Computed values

At the r2SCAN shifted to the HSE06 gap level, orthorhombic KCuZrSe$_3$ in Cmcm shows a calculated onset above band gap of 0.05 eV, an onset of direct absorption at 10 per μm of 2.14 eV, a direct absorption at 589 nm of 8.5 per μm and an efficiency of an ideal solar cell 0.5 μm thick by direct absorption of 29.6 %.